Calculated properties

r2SCAN+rVV10 predicts that C22H28Cl6O2Sn2 (space group P-1) has a mean atoms-in-molecules (AIM) basin volume for Sn of 15.6 Å3, a mean atoms-in-molecules (AIM) basin volume for H of 6.4 Å3, a mean atoms-in-molecules (AIM) basin volume for C of 9.8 Å3, a mean atoms-in-molecules (AIM) basin volume for O of 11.9 Å3 and a mean atoms-in-molecules (AIM) basin volume for Cl of 33.2 Å3.